Compound  Space group  System  Method  Remark  Result
2H-tungsten disulfide  P6₃/mmc, #194  Nb–H defect pair (Nb(W)–Hᵢ), 2H polytype, at the measured lattice, charge 0, C2v symmetry, local vibrational mode: the 2nd highest of 5  RPBE  -  harmonic wavenumber 1581 cm-1
gas-phase protolysis Cu(P(CH3)3)Cp + HCl → Cu(P(CH3)3)Cl + CpH  -  -  ωB97X-D3(BJ)  -  Cu-C distance (reacting bond in the first reactant) 2.22 Å; Cu-C Mayer bond order (reacting bond in the first reactant) 1.34; Hirshfeld charge on the Cu in the first reactant 0.28 e; H-Cl distance (reacting bond in the second reactant) 1.28 Å; H-Cl Mayer bond order (reacting bond in the second reactant) 0.99
an O vacancy near the interface of SiO2 on the polar faces of Al0.25Ga0.75N  -  1.0 Å into the amorphous SiO2 from interface 1, the metal face, (0001), of Al0.25Ga0.75N against SiO2  r2SCAN  one site in one model; shallow levels aren't counted; includes a wider rearrangement of the stack  stable charge with the Fermi level at the VBM of Al0.25Ga0.75N 2 e
clean Ge(100)-p(2×2) with buckled dimers  -  C atom (bonded to O, and to Ge of the surface) of intact adsorbed CO, coverage 0.78 per nm²  PBEsol ΔSCF on r²SCAN+rVV10 geometries  less sure, as electrons probably drifted into a level that the hole pulls down  core-level C 1s binding energy (from the vacuum level of the adsorbate-free surface, calibrated to one measured line) 291.40 eV
amorphous oxide of In and Zn in the atomic ratio 1:2  -  O atom (bonded to 2 In and 2 Zn; 3.35 Å from the defect) at an O vacancy (charge 0; the missing O was bonded to 2 In and 2 Zn; nearest metals Zn at 1.7 Å, In at 2.1 Å, In at 2.1 Å, Zn at 2.7 Å and Zn at 3.3 Å)  r2SCAN  such values missed their lab check; a learned potential made the glass; it may ionize in a larger cell  quadrupole coupling C_Q of ¹⁷O -1.37 MHz; field-gradient asymmetry η 0.72
HfO₂ (hafnium oxide)  Pca2₁, #29  Zr–Zr defect pair (Zr(Hf)–Zr(Hf)), charge -1, spin 1/2, about C1 symmetry, nucleus: Hf with 7 O at 2.06 to 2.23 Å, 3.51 Å from the atom with the most spin  r²SCAN on HSE06 geometries  hardly checked against measurements for such a metal; the electron may be partly the host's own; the isotropic part lacks core polarization  isotropic ¹⁷⁷Hf hyperfine coupling a 25.1 MHz; axial ¹⁷⁷Hf hyperfine coupling b (A∥ = a + 2b) -0.69 MHz
SiH₂OC(CH₃)(CHC(CH₃)(O))/Rh(100)  -  -  rev-vdW-DF2  some starts fell apart, so it may be short-lived  Si-H bond length within the adsorbate 1.50 Å
amorphous InGaZnO₄ bearing 6.9 OH groups per square nanometer  -  surface Ga atom (bonded to 4 O, and to O of the adsorbate; 2.3 Å below the adsorbate-free surface's top heavy atom) beside the adsorbed product of the step O-SnMe(NMe2)2* + H2O → O-SnMe(NMe2)(OH)* + HNMe2 (earlier: SnMe(NMe2)3 binds at O-H and loses NMe2 as HNMe2), coverage 0.86 per nm²  HSE06 ΔSCF on r²SCAN+rVV10 geometries  its lab check passed, but had no case like this; one small patch, and a learned potential made the glass; the surface is metastable, as it has a lower form; its calibration, in a metal, may not carry over; the product may have lower forms  core-level Ga 2p3/2 binding energy (from the vacuum level of the adsorbate-free surface, calibrated to one measured line) 1122.40 eV
amorphous In-Ga-Zn oxide (In:Ga:Zn = 3:2:1)  -  O atom (neighbours In at 2.10 Å (which has 5 O), In at 2.11 Å (6 O), In at 2.11 Å (5 O); 3.02 Å from the defect) at an O vacancy holding one H (charge -1; as H on metal; the missing O was bonded to 2 In and 1 Ga; nearest metals In at 1.9 Å, In at 2.1 Å, Ga at 2.4 Å, Ga at 3.3 Å and Ga at 3.4 Å)  r2SCAN  not checked against measurements; a learned potential made the glass; it may ionize in a larger cell; metals trap two of the electrons, and in HSE06 such forms are almost never as stable as charge +1; without the cell's charged background, about 0.2 eV higher per unit of positive charge; with the core hole its sign may differ  initial-state O 1s binding-energy shift (relative to its element's mean in the defect-free film) -0.88 eV; initial-state O 1s binding-energy shift (relative to the same atom without the defect) -1.02 eV
aqueous reaction in which the HO₂⁻ anion oxidizes the silicon–germanium bond of the SiGe model cluster Si(OH)₂F-GeH₃  -  3 further explicit waters, etchant at 1 mol/L, multistep oxidation  r²SCAN-D4/SMD//B3LYP-D4  this method missed its lab check; the vibrations don't confirm a saddle; ωB97M-V's barriers for Ge and SiGe are far above those from measured etch rates  Gibbs energy barrier at 25 °C (largest rise from the reactants or any minimum reached first) 29.8 kJ/mol; log10 of the Eyring rate per bond in s⁻¹ (25 °C, 1 mol/L of etchant) 7.6
alpha-alumina  -  Os substituting for Al (Os(Al)), charge 0, spin 1/2, about C3 symmetry, nucleus: Al with 6 O at 1.85 to 1.99 Å, 3.55 Å from the atom with the most spin, mean of 3 alike  HSE06  the isotropic part lacks core polarization  principal ²⁷Al hyperfine value (smallest in size) 2.49 MHz; principal ²⁷Al hyperfine value (middle in size) 2.59 MHz; principal ²⁷Al hyperfine value (largest in size) 4.61 MHz
(001)-oriented rock-salt MgO/BeO superlattice  -  2 and 1 cation planes in turn, stress-free, space group Cm  HSE06 on r²SCAN+rVV10 geometries  not checked against measurements; the rock-salt cell is probably only metastable; functionals give different forms of the rock-salt cell  theoretical band gap 6.20 eV
amorphous oxide of In and Ga in the atomic ratio 1:5  -  O atom (bonded to 3 Ga; 3.16 Å from the defect) (the higher in coupling of 2 such) at interstitial H (charge -1; as a hydroxyl; nearest metals Ga at 2.3 Å, Ga at 2.8 Å, Ga at 2.8 Å, Ga at 2.8 Å and Ga at 3.2 Å)  HSE06 on r²SCAN geometries  such values missed their lab check; a learned potential made the glass; the structure isn't a minimum in HSE06; metals trap two of the electrons, and in HSE06 such forms are almost never as stable as charge +1  quadrupole coupling C_Q of ¹⁷O 5.62 MHz
ordered Ga₀.₂₅Al₀.₇₅P  P-43m, #215  O substituting for P (O(P)), an ordered alloy  HSE06  -  distance from the O atom to its nearest neighbour, Al (charge +1) 1.93 Å; displacement of the O atom from the lattice site (charge +1) 0.51 Å; distance from the O atom to its nearest neighbour, Al (charge 0) 1.90 Å; displacement of the O atom from the lattice site (charge 0) 0.65 Å; distance from the O atom to its nearest neighbour, Al (charge -1) 1.85 Å; displacement of the O atom from the lattice site (charge -1) 0.85 Å
a free-standing (112) film of 8 cation layers cut from tetragonal (P42/nmc) Hf0.5Zr0.5O2  -  indexed on a 3.6 × 3.6 × 5.2 Å cell, Hf and Zr in alternate planes, with 1 HCl taken up on each face per 37 Å² cell  r²SCAN+rVV10  not checked against measurements; it may have no barrier to the lower form; sensitive to the arrangement of H; only metastable; the k-mesh can miss a band edge  electron affinity (from the bulk band edge, face with the higher vacuum level) 4.14 eV; electron affinity (from the bulk band edge, face with the lower vacuum level) 4.00 eV
gaseous Mo(CH3)Br3  -  -  ωB97M-V//ωB97X-D3(BJ)  the singlet is spin-contaminated, so the true gap may be twice this  energy of the singlet relative to the triplet 36.8 kJ/mol